Calculated properties

Li4RuH5 (I4/m)
functional: r²SCAN
formation energy from the elements: -0.4 eV per atom

Co$_3$Si(10-10) (P6$_3$/mmc)
functional: r²SCAN
work function Φ: 4.7 eV

Ba$_3$SnN (P6$_3$/mmc)
functional: r2SCAN+rVV10
shear modulus: 9 GPa
modulus of elasticity: 25 GPa

Sc$_2$SiTe (R-3m)
functional: r²SCAN
crystallographic density D$_x$: 4.40 g/cc
E$_{compound}$ − E$_{competing}$ phases: 45 meV atom⁻¹
cohesive energy of the solid: 4.82 eV per atom
DOS at the Fermi level: 0.15 per eV per atom

Mn$_6$C (Cmcm)
functional: r2SCAN+DMFT at 600 K with a fixed double counting, paramagnetic
E$_g$ (DMFT, paramagnetic): 0.0 eV
maximum DMFT instantaneous local moment √⟨m_z²⟩: 3.59 μ_B
max. long-lived local moment m$_z$ (DMFT, PM phase): 3.35 μ_B

Cu2Al2Se3S (C2)
functional: r²SCAN
mean atomic volume: 21 Å³ per atom

rutile cobalt(II) fluoride(1 1 0)
functional: r²SCAN
surface energy: 0.7 J m⁻²

Cr$_6$O$_{11}$ (P-1)
functional: r2SCANh
formation energy from the elements: -2.2 eV per atom

Mn$_9$Co$_4$Ga$_{11}$ (C2/m)
functional: r²SCAN
mean atomic volume: 14 Å³ per atom

HfTi$_3$ (P6$_3$/mmc)
functional: r²SCAN
mean atomic volume: 19 Å³ per atom

PtGeTe (P2$_1$3)
functional: r²SCAN
magnetization M: 0.0 Bohr magnetons per atom

manganese phosphorus triselenide (MnPSe$_3$) (R-3)
functional: r2SCAN+rVV10
mean atomic volume: 23 Å³ per atom

rock-salt lanthanum antimonide
functional: r2SCAN+rVV10
compression modulus: 57 GPa
experimental value: bulk modulus 71.5 GPa

vanadyl selenite (VO(SeO$_3$)) (P2$_1$/c)
functional: r2SCAN+DMFT on the frontier bands at 600 K, paramagnetic
paramagnetic bandgap E$_g$ from DMFT in the frontier-band subspace: 3.53 eV
persistent on-site moment m$_{loc}$ with the frontier bands treated in DMFT: 1 μ_B

GeAsSe (C2/m), (100) surface
functional: r2SCAN+rVV10
surface energy: 0.2 J m⁻²

lithium strontium orthosilicate (Li$_2$SrSiO$_4$) (P3$_1$21)
functional: r²SCAN
compression modulus: 96 GPa

Hg2PI (Pnma)
functional: HSE06+D3
calculated VBM–CBM gap: 2.2 eV

BaCaPb (Pnma)
functional: rev-vdW-DF2
formation energy from the elements: -0.6 eV per atom

CASN (CaAlSiN$_3$) (Cc)
functional: r²SCAN
compression modulus: 182 GPa

CsN$_2$ (Immm)
functional: r²SCAN
mean atomic volume: 26 Å³ per atom

LiPtH$_3$ (Pm-3m)
functional: HSE
calculated VBM–CBM gap: 0.0 eV

Mg$_2$HgZnS$_4$ (I-42m)
functional: r²SCAN
shear modulus: 22 GPa
modulus of elasticity: 59 GPa

CaTi2SnO6 (Pmc21)
functional: r²SCAN
magnetization M: 0.0 Bohr magnetons per atom

AlSiCN (Pmn2$_1$)
functional: the RPA on formation and cohesion (on r2SCAN's orbitals)
ΔE$_f$^RPA: -0.93 eV per atom
RPA cohesive energy: 5.82 eV per atom

Rb$_2$NaP (P6$_3$/mmc)
functional: AFQMC on cohesion (against r2SCAN+rVV10)
cohesive energy correction ΔE$_{coh}$ from AFQMC: -0.11 eV per atom

Y$_4$Ni$_3$Pb$_4$ (R3)
functional: r²SCAN
formation energy from the elements: -0.3 eV per atom

MgBe2Te3 (Cc)
functional: derived from diffusion Monte Carlo on cohesion (with LDA's fixed nodes) and from the RPA on formation and cohesion (on r2SCAN's orbitals)
RPA underestimation of the cohesive energy: 0.16 eV per atom

Zr$_8$N$_5$ (R-3m)
functional: r²SCAN
shear modulus: 85 GPa
modulus of elasticity: 221 GPa

CaLaAlO$_4$(1 0 0) (I4mm)
functional: r²SCAN
surface energy: 1.4 J m⁻²

Sc4TiN5 (C2/m)
functional: r²SCAN
shear modulus: 179 GPa
modulus of elasticity: 426 GPa

SrCu$_3$Mn$_4$O$_{12}$ (Im-3)
functional: r2SCAN+U
compression modulus: 213 GPa

Mg$_2$CdO$_3$ (P-3m1)
functional: G0W0 from r2SCAN, before the exciton
one-shot GW bandgap before subtracting the exciton binding energy: 4.38 eV